First-principles data

Q: What does transition-state theory on rev-vdW-DF2//r²SCAN+rVV10 give for the reaction HfCl4 → HfCl3* + Cl* on Ru(0001) + (2×2)-O_hcp at θ = 1/4 (1.01 nm² surface unit cell, gas-phase pressure of 10 Pa) (remark: this method missed its lab check on sticking probabilities)?
A: The Arrhenius activation energy of the reaction from the adsorbed state (250 °C) is 0.39 eV, the log10 of the rate constant of the reaction from the adsorbed state in s⁻¹ (250 °C) is 9.0, the log10 of the reverse rate constant in s⁻¹ (250 °C) is 9.0 and the log10 of the forward rate per site in s⁻¹, ignoring the reverse reaction (250 °C) is 4.1.

Task: estimate the RPBE at r²SCAN's lattice result for C on O's site next to W on Hf's site in monoclinic HfO2 (space group P21/c) (charge 0, at a 3-fold site of O, C1 symmetry).
Answer: bond length C-W (at the defect) 1.787 Å